vdW heterobilayer (top layer MgCl2, bottom layer PtS2, 0° twist, AbC AbC stacking), site order bottom to top, uppercase = anion, coherently strained layers by r2SCAN+rVV10 (remark: not checked against measurements) => van der Waals gap (distance between facing atomic planes) 3.106 Å, out-of-plane potential difference (top minus bottom, in vacuum) 193.8 mV, frequency of the shearing vibration between rigid layers 19.1 1/cm, interlayer breathing frequency ωLB in the rigid-layer model 35.1 1/cm, net electron gain of the top layer from the bottom layer -5.06 ×10¹² cm⁻²
α-In2Se3-like In2S3 homobilayer in AbBcA BaCcB registry (bottom layer tetrahedral side down, top layer tetrahedral side up), 1 GPa pressure applied perpendicular to the layers, first letter is the lowest site, anion sites in capitals by DFT (LDA) (remark: not checked against measurements; a layer's own planes slip at some shifts, so it may keep its form only by symmetry) => van der Waals gap (distance between facing atomic planes) 2.625 Å, out-of-plane potential difference (top minus bottom, in vacuum) 24.4 mV, frequency of the shearing vibration between rigid layers 19.9 1/cm, interlayer breathing frequency ωLB in the rigid-layer model 33.4 1/cm, electrostatic potential offset Δφ of the upper layer relative to the lower (averaged over atomic positions) 24.2 mV
a bilayer of GaSe-type GaInS2 (S-In-Ga-S from the bottom) on HfSe2 in AbC AbbA stacking, sites lettered from the bottom, anions in capitals, strained to a common lattice by DFT (LDA) (remark: not checked against measurements) => van der Waals gap (distance between facing atomic planes) 2.829 Å, out-of-plane potential difference (top minus bottom, in vacuum) 373.0 mV, frequency of the shearing vibration between rigid layers 17.1 1/cm, interlayer breathing frequency ωLB in the rigid-layer model 29.9 1/cm